First-principles data

Within r²SCAN+rVV10 with HSE06 band edges, NiAl(110) on HfO2(100) (polar orthorhombic hafnia structure) is found to have an n-type Schottky barrier height of 1.81 eV.
Within r²SCAN+rVV10 with HSE06 band edges, a film of fcc Pd(100) on orthorhombic RbO(011) (remark: this method failed a lab check: a barrier's change between two metals on one substrate) is found to have an n-type Schottky barrier height of 2.67 eV and a p-type Schottky barrier height of 0.83 eV.
Fm-3m CrN(100) on P-4m2 InGaP2(100) [zincblende (110)] was studied in r²SCAN+rVV10 with HSE06 band edges, where its valence band lineup (film measured from the substrate) equals -0.25 eV and its conduction band lineup (film measured from the substrate) equals -0.41 eV.
a film of fcc Ni(111) on trigonal SrZn$_{2}$P$_{2}$(0001) was studied in r²SCAN+rVV10, where its shortest interfacial contact distance equals 2.37 Å and its interface dipole Δ equals 1.16 eV.
Within r²SCAN with HSE06 band edges, the V$_{3}$Si–BP(001) interface (remark: this method failed a lab check: a barrier's change between two contacts on one III–V crystal; this method failed a lab check: a barrier's change between two nitrides or other such compounds on Si or Ge) is found to have an n-type Schottky barrier height of 1.09 eV and a p-type Schottky barrier height of 0.86 eV.
a film of C15 YPt$_{2}$(111) on trigonal Ge$_{2}$Sb$_{2}$Te$_{5}$(0001) was studied in r²SCAN+rVV10 (remark: this method failed a lab check: work of separation), where its W$_{sep}$ equals 1.87 J/m2.
Se substituting for Si at the NiSi(010)/Si(001) interface (areal density 1.69 × 10¹⁴ cm⁻²) was studied in r²SCAN (remark: a lone dopant may differ; an idealized interface; this method failed its lab check), where its electron barrier height equals 0.27 eV and its Φ$_{Bp}$ equals 0.51 eV.
the α-FeSi$_{2}$–AlN(0001) interface was studied in r²SCAN, where its interface energy per unit area equals 1.65 J/m2.
a Hf$_{0.5}$Si$_{0.5}$O$_{1.45}$N$_{0.36}$/4H-SiC gate stack was studied in r²SCAN (remark: a learned potential made the glass), where its mass density of the insulator equals 5.659 g/cm³ and its relative permittivity of the insulating film at optical frequencies equals 3.457.
the Ti$_{2}$Ga$_{3}$–InGaP$_{2}$(110) interface was studied in r²SCAN, where its interface energy per unit area equals 0.73 J/m2.
a film of cubic Ir(111) on tetragonal W$_{5}$Si$_{3}$(101) was studied in r²SCAN+rVV10, where its W$_{sep}$ equals 5.47 J/m2, its shortest interfacial contact distance equals 2.41 Å and its contact potential difference Φ(film) − Φ(substrate) equals 0.83 eV.
I4/mcm Zr2Si(001) on Pnma SrCaSi(100) was studied in r²SCAN+rVV10 (remark: this method failed a lab check: work of separation), where its W$_{sep}$ equals 1.41 J/m2.
the Sb–ZnSe(001) interface was studied in r²SCAN, where its interface energy per unit area equals 0.69 J/m2.
AgMg(110) on AlF3(11−20) (rhombohedral trifluoride structure) was studied in r²SCAN+rVV10 (remark: this method failed its lab check), where its W$_{sep}$ equals 0.61 J/m2, its work of adhesion (lesser of the work of separation and twice the metal surface energy) equals 0.61 J/m2 and its Young–Dupré contact angle equals 116 °.
Within r²SCAN, cubic indium phosphide (InP) (space group F$\bar{4}$3m) (remark: a coarse k-mesh leaves it low) is found to have an ε$_{∞}$ of 9.2. When it is measured, the electronic permittivity is 9.6 (table mostly at 300 K).
Pm-3m Ba3SnO(111) on Pmn21 Ag3PS4(010) was studied in r²SCAN+rVV10 with HSE06 band edges (remark: this method failed a lab check: a barrier's change between two metals on one substrate), where its n-type Schottky barrier height equals 0.82 eV and its p-type Schottky barrier height equals 1.47 eV.